| formula | space group | system | theory | remark | local p-channel spin population (PAW-sphere projection) [electrons] |
|---|---|---|---|---|---|
| m-ZrO2 | - | hydrogen interstitial complexed with substitutional carbon on the oxygen site, charge 0, spin 1/2, on the O site with 3 Zr at a mean 2.09 Å, about C1 symmetry, nucleus: O with 4 Zr at 2.14 to 2.27 Å, 2.63 Å from the atom with the most spin | HSE06 | this charge is never the stable one | 0.019 |
| low quartz (SiO2) | - | oxygen vacancy complexed with substitutional magnesium on the silicon site, charge +1, spin 1/2, about C1 symmetry, nucleus: O with 2 Si at 1.60 to 1.63 Å, 2.51 Å from the atom with the most spin | HSE06 | HSE06, which gave the structure, may spread the hole too far | 0.053 |
| rock-salt MgO | - | magnesium vacancy, charge 0, spin 1, about D4h symmetry, nucleus: O with 5 Mg at 2.14 to 2.23 Å, with the most spin, mean of 2 alike | HSE06 | HSE06, which gave the structure, may spread the hole too far | 0.627 |
| α-Al2O3 | - | oxygen vacancy complexed with the oxygen vacancy, charge -1, spin 1/2, about Ci symmetry, nucleus: O with 4 Al at 1.86 to 1.96 Å, 3.84 Å from the atom with the most spin, mean of 2 alike | HSE06 | - | 0.005 |
| beta-Si3N4 | P63/m | Al on Si's site next to a vacancy of N, charge +1, spin 1/2, on the N site with 3 Si at a mean 1.73 Å, about Cs symmetry, nucleus: N with 3 Si at 1.69 to 1.77 Å, 1.69 Å from the atom with the most spin | HSE06 | this charge is never the stable one | 0.029 |
| wurtzite AlN | - | substitutional silicon on the nitrogen site, charge +2, spin 3/2, about C3v symmetry, nucleus: N with 4 Al at 1.84 to 1.91 Å, 3.17 Å from the atom with the most spin, mean of 6 alike | HSE06 | - | 0.045 |
| HfZrO4 | Pc | Ge on Hf's site, polar orthorhombic phase, Hf and Zr in alternate (001) planes, charge +1, spin 1/2, about C1 symmetry, nucleus: O with 2 Hf at 2.01 to 2.24 Å and 1 Zr at 2.15 Å, 2.76 Å from the atom with the most spin | HSE06 | - | 0.038 |
| hexagonal GaN | - | gallium vacancy complexed with substitutional aluminum on the gallium site, charge 0, spin 3/2, about Cs symmetry, nucleus: N with 1 Al at 1.87 Å and 2 Ga at 1.92 Å, 3.51 Å from the atom with the most spin | HSE06 | - | 0.399 |
| InGaZnO4 | P2/m, No. 10 | gallium vacancy, Ga and Zn ordered in rows, charge 0, spin 1/2, about C1 symmetry, nucleus: O with 1 O at 1.32 Å and 2 Zn at 2.11 to 2.15 Å, 1.32 Å from the atom with the most spin | HSE06 | the state is in doubt | 0.336 |
| Si2N2O | Cmc21 | vacancy of O next to interstitial H, charge -2, spin 1/2, about C1 symmetry, nucleus: O with 2 Si at 1.62 to 1.64 Å, 3.73 Å from the atom with the most spin | HSE06 | - | 0.009 |
| bixbyite In2O3 | - | substitutional copper on the indium site, charge -1, spin 1/2, on the In site with 6 O at a mean 2.19 Å, about C2 symmetry, nucleus: O with 1 Cu at 1.99 Å and 3 In at 2.18 to 2.21 Å, 1.99 Å from the atom with the most spin, mean of 2 alike | HSE06 | - | 0.056 |
| monoclinic HfO2 | P2_1/c, No. 14 | molybdenum interstitial, charge -1, spin 1/2, about C1 symmetry, nucleus: O with 4 Hf at 2.12 to 2.33 Å and 1 Mo at 2.36 Å, 2.36 Å from the atom with the most spin | HSE06 | - | 0.008 |